First-principles data

According to rev-vdW-DF2, Al(C2H5)Cl2 on Al-terminated RuAl(100) has a shortest bond from adsorbate Al to surface Ru of 2.55 Å, a shortest bond from adsorbate Al to surface Al of 2.80 Å, a shortest bond from adsorbate Cl to surface Al of 2.37 Å, a Al-C bond length within the adsorbate of 1.99 Å, a C-C bond length within the adsorbate of 1.53 Å and a Al-Cl bond length within the adsorbate of 2.35 Å.

At the rev-vdW-DF2 level, Al(2,4-pentanedionato)(CH3)2 adsorbed on the (0001) face of Ru (acac: acetylacetonate) (remark: a pose with a barely broken bond is lower; some starts fell apart, so it may be short-lived) shows a shortest bond from adsorbate Al to surface Ru of 3.16 Å, a shortest bond from adsorbate C to surface Ru of 2.20 Å, a shortest bond from adsorbate H to surface Ru of 1.98 Å, a shortest bond from adsorbate O to surface Ru of 2.10 Å, a longest Al-C bond length within the adsorbate of 2.00 Å and a longest C-C bond length within the adsorbate of 1.52 Å.